{"compound": "Ca6InGaO2", "space_group": "Fm-3m, No. 225", "system": "at 2 GPa", "method": "r2SCAN", "density of states within about 0.2 eV of the Fermi level [states/eV per atom]": 0.671}
{"compound": "HfW3Se7Te", "space_group": "P3m1, No. 156", "method": "rVV10", "density of states within about 0.4 eV of the Fermi level [states/eV per atom]": 0.177}